ordered ZnS0.75Se0.25 [Cm, no. 8]; N12; median optical excitation energy 6.261 eV
Zn4Al3InN4O4 [P1]; N12-SX; median optical excitation energy 10.02 eV
SnSiC4N8 [P-43m]; DFT-PBEsol; median optical excitation energy 6.201 eV
Ag3PO4 [R3c, no. 161]; DFT (r2SCAN); median optical excitation energy 7.921 eV
Ga2MgGeN4 [Pmm2, no. 25]; DD-RSH-CAM; median optical excitation energy 9.431 eV
Os2SiGe [P21]; HSEsol; median optical excitation energy 3.996 eV
ordered InAl0.5Ga0.5O3 [Cm, no. 8]; DD-r2SCANH; median optical excitation energy 12.49 eV